Simulation summary

CsLiSnBr4Cl2 in C2, no. 5 by DFT-PBEsol => static relative permittivity 6.7
MgCd5S6 in R3, no. 146 by DFT-PBEsol => static relative permittivity 9.0
CsKH2O2 in P1, no. 1 by DFT-PBEsol => static relative permittivity 9.4
BeZn2CdS4 in P-42m by DFT-r2SCAN => static relative permittivity 8.7
Ga5BP6 in Pmm2, no. 25 by DFT-PBEsol (remark: doubtful) => static relative permittivity 12.6
Si3CO8 in C2 by DFT-PBEsol => static relative permittivity 4.1
SnZn4Se5 in Imm2, no. 44, +1% isotropic strain within the (001) plane by DFT-r2SCAN => static relative permittivity 12.1
rocksalt CaO, +1.6% isotropic strain within the (111) plane by DFT-r2SCAN => static relative permittivity 15.0; vs experimental value: unstrained CaO (NaCl type, Fm-3m): static permittivity 12
NaAgGa2S2Te2 in C2, no. 5, in the unit cell of NaAgAl2S2Te2 by DFT-r2SCAN => static relative permittivity 10.3
KTaN2 in I-42d, no. 122 by DFT-PBEsol => static relative permittivity 12.0
Mg2BeHgTe4 in P-42m, no. 111 by DFT-PBEsol (remark: doubtful) => static relative permittivity 11.4
Ca2IrH5 in I4mm, no. 107 by DFT-PBEsol (remark: doubtful) => static relative permittivity 13.7
scheelite ScVO4, +2% isotropic strain within the (110) plane by DFT-r2SCAN => static relative permittivity 23.1
KCuH2 in C2/m, no. 12, +3% axial strain along [001] at fixed cross-section by DFT-r2SCAN => static relative permittivity 9.1
Rb2Cd2F4BrCl in I4mm, no. 107, pressurized to 0.5 GPa by DFT-r2SCAN => static relative permittivity 5.0
RbScTe2 in P63/mmc by DFT-PBEsol => static relative permittivity 16.1
Ba4Ag2AsP in P2/m, no. 10 by DFT-PBEsol (remark: doubtful) => static relative permittivity 18.5
LuGaB2O6 in R-3 by DFT-PBEsol => static relative permittivity 12.2
Li3MoO3F3 in R3, no. 146 by DFT-PBEsol => static relative permittivity 10.5
MgBeZn4Se2Te4 in Cm by DFT-r2SCAN => static relative permittivity 9.6
K2Li2ThO4 in C2/m, no. 12, -1.5% isotropic strain within the (001) plane by DFT-PBEsol => static relative permittivity 9.9
Na2HfO3 in C2/c, no. 15 by r²SCAN+D3(BJ) => static relative permittivity 6.6
Ag2SiS3 in Cc, no. 9, uniaxial [010] strain of -1% by DFT-PBEsol (remark: doubtful) => static relative permittivity 10.1
PNSe in I212121, no. 24 by DFT (LDA) => static relative permittivity 10.2